Crystal, Space group, Case, Method, Remark, Result
ordered InTe0.5Se0.5, R3m, -, PBE+D3, -, arithmetic mean of the Voigt and Reuss shear moduli 12.82 GPa; aggregate Young's modulus Y (VRH) 32.55 GPa; elastic constant C11 55.61 GPa; elastic constant C12 17.34 GPa; elastic constant C13 12.35 GPa; elastic constant C33 28.71 GPa
chalcopyrite lithium indium diselenide, -, -, SCAN, doubtful: it includes the strain energy of another functional's geometry, E_f -1.01 eV per atom
In2Ga3AlN6, Cm, -1.5% biaxial strain in the (001) plane, DFT (PBEsol), -, mean atomic volume 12.3 Å3/atom
Ni2SeTe, P-4m2, -, DFT (PBEsol), -, E_f -0.13 eV per atom